[r²SCAN] tetragonal SrSmAlO₄ in I4mm, (001) facet (remark: may be polar): surface energy per unit area = 1.24 J/m^2
[r²SCAN] triclinic CaLa₇Ta₈O₈N₁₆ in P1, (110) facet: surface energy per unit area = 1.57 J/m^2
[r²SCAN] orthorhombic perovskite SrNbO₃, (101) facet (remark: perhaps lowered by a distortion): surface energy per unit area = 1.40 J/m^2
[r²SCAN] cubic SrBi₃ in Pm3̄m, (110) facet (remark: perhaps lowered by a distortion): surface energy per unit area = 0.43 J/m^2
[r2SCAN+rVV10] monoclinic Sc₄ZrO in C2/c, (111) facet: surface energy per unit area = 1.61 J/m^2
[GGA-PBEsol] orthorhombic Sc₂Ir₃Al in Cmmm, (151) facet: surface energy per unit area = 2.24 J/m^2
[r²SCAN] α-germanium(IV) nitride, (21̄1̄2) facet: surface energy per unit area = 2.20 J/m^2
[r²SCAN] cubic Co₁₆GeSi₁₅ in Fm3̄m, (111) facet: surface energy per unit area = 1.29 J/m^2
[RPBE] cubic ScNi₄Zn in F4̄3m, (210) facet, non-spin-polarized: surface energy per unit area = 1.75 J/m^2
[r²SCAN] orthorhombic Sn₃Se₄ in Pbam, (100) facet: surface energy per unit area = 0.10 J/m^2
[r²SCAN] TaPt2Be in P4/mmm, (101) surface: surface energy per unit area = 2.33 J/m^2
[r²SCAN] orthorhombic MoNiB₂ in Pnma, (101) facet, non-spin-polarized: surface energy per unit area = 2.93 J/m^2
[r2SCAN+rVV10] Y3Pt4Ga7 in C2/m, (112) surface: surface energy per unit area = 1.36 J/m^2
[r2SCAN+rVV10] orthorhombic MgRuGe in Pnma, (001) facet: surface energy per unit area = 1.63 J/m^2
[r2SCAN+rVV10] Tl2Te3 in C2/c, (010) surface: surface energy per unit area = 0.34 J/m^2
[r²SCAN] tetragonal CoSn₂ (cobalt distannide) in I4/mcm, (112) facet: surface energy per unit area = 0.71 J/m^2
[r2SCAN+rVV10] monoclinic Y₂Zr₃Si₄ in P2₁/c, (113̄) facet: surface energy per unit area = 1.94 J/m^2
[r²SCAN] hexagonal InHf₄N₃ in P6₃/mmc, (101̄0) facet: surface energy per unit area = 1.91 J/m^2
[GGA-PBEsol] β-YAl3 in R-3m, (02-21) surface: surface energy per unit area = 1.36 J/m^2
[r2SCAN+rVV10] monoclinic EuSbO₄ in P2₁/c, (100) facet: surface energy per unit area = 1.20 J/m^2
[r²SCAN] orthorhombic ZrPtGa in Pnma, (101) facet: surface energy per unit area = 1.60 J/m^2
[r²SCAN] RbTiNbO5 in Pnma, (001) surface: surface energy per unit area = 0.29 J/m^2
[r²SCAN] hexagonal CrGe₂ in P6₂22, (112̄3) facet (remark: perhaps lowered by a distortion): surface energy per unit area = 0.75 J/m^2
[r2SCAN+rVV10] Cu2CdSiTe2Se2 in C2, (100) surface: surface energy per unit area = 0.42 J/m^2
[GGA-PBEsol] Zr2VAl3 in R-3m, (01-12) surface: surface energy per unit area = 2.09 J/m^2
[r²SCAN] hexagonal Zr₆NiBi₂ in P6̄2m, (101̄0) facet, non-spin-polarized: surface energy per unit area = 1.38 J/m^2
[r2SCAN+rVV10] monoclinic Pt₂Bi₅ in C2/c, (111) facet: surface energy per unit area = 0.77 J/m^2
[r²SCAN] tetragonal Ag₁₆Mg₈Ge₇SiO₃₂ in I4̄, (123) facet (remark: perhaps lowered by a distortion): surface energy per unit area = 1.01 J/m^2
[r²SCAN] hexagonal Fe₃InSn₂ in P6/mmm, (303̄1) facet: surface energy per unit area = 1.20 J/m^2
[r²SCAN] rhombohedral Ca₂Pd₃Cu in R3̄m, (011̄2) facet: surface energy per unit area = 1.15 J/m^2
[GGA-PBEsol] hexagonal CuSb in P6₃/mmc, (112̄2) facet: surface energy per unit area = 0.75 J/m^2
[r2SCAN+rVV10] monoclinic PdSeO₃ (palladium selenite) in C2/m, (001) facet: surface energy per unit area = 0.21 J/m^2